Computed values

low-density non-crystalline InGaZnO4 (mass density 5.24 g/cm³), Ga atom (bonded to 4 O; 3.80 Å from the defect) at interstitial H (charge -1; as a hydroxyl; nearest metals Ga at 2.5 Å, In at 2.6 Å, Zn at 2.8 Å, In at 3.0 Å and In at 3.1 Å); r²SCAN (remark: not checked against measurements; a learned potential made the glass; metals trap two of the electrons, and in HSE06 such forms are almost never as stable as charge +1; without the cell's charged background, about 0.2 eV higher per unit of positive charge; with the core hole its sign may differ); initial-state Ga 1s binding-energy shift (relative to its element's mean in the defect-free film): 0.14 eV; initial-state Ga 1s binding-energy shift (relative to the same atom without the defect): 0.10 eV